DFT results

When triclinic NaNiHP2O7 [P-1] is calculated with r2SCAN+U, the formation energy is -2.16 eV per atom.
We ran DFT (r2SCAN) on CaMo2B6 [Immm] and found that its volume is 10.4 Å³ per atom.
When triclinic K2C5O9N8 [P-1] is calculated with DFT (r2SCAN), the electrons per atom (filled shells, K 3p) is 6.0, the band centre from the valence band top (filled shells, K 3p) is -11.70 eV, the electrons per atom (filled shells, C 2p) is 2.2, the band centre from the valence band top (filled shells, C 2p) is -5.69 eV, the electrons per atom (filled shells, O 2p) is 4.3 and the band centre from the valence band top (filled shells, O 2p) is -3.62 eV.
When YPt2GaSi [P4/nmm] is calculated with DFT (r2SCAN), the nearest neighbours (Pt–Si) is 2.32 Å, the nearest neighbours (Pt–Ga) is 2.55 Å and the nearest neighbours (Y–Pt) is 3.13 Å.
When orthorhombic Y3GeTe2 [Immm] is calculated with r2SCAN+rVV10, the reflectance (450 nm) is 32 %, the reflectance (550 nm) is 35 %, the reflectance (633 nm) is 34 % and the reflectance (650 nm) is 34 %.
When cubic ScMgAgAu [F-43m] is calculated with DFT (r2SCAN), the interband ε2 (0.5 eV) is 90, the interband ε2 (0.75 eV) is 54, the interband ε2 (1 eV) is 23, the interband ε2 (1.25 eV) is 11, the interband ε2 (1.5 eV) is 7.3 and the interband ε2 (2 eV) is 7.5.
When C10H12FeN6O2PdS4 [P-1] is calculated with r2SCAN+rVV10, the electrons per atom (filled shells, O 2p) is 4.6, the band centre from the valence band top (filled shells, O 2p) is -5.92 eV, the electrons per atom (filled shells, N 2p) is 3.5, the band centre from the valence band top (filled shells, N 2p) is -5.45 eV, the electrons per atom (filled shells, H 1s) is 0.6 and the band centre from the valence band top (filled shells, H 1s) is -6.78 eV.
We ran DFT (r2SCAN) on tetragonal Y2Cu3AuAl4 [P-4m2] and found that its interband ε2 (0.5 eV) is 48, its interband ε2 (0.75 eV) is 42, its interband ε2 (1 eV) is 32, its interband ε2 (1.25 eV) is 20, its interband ε2 (1.5 eV) is 17 and its interband ε2 (2 eV) is 7.7.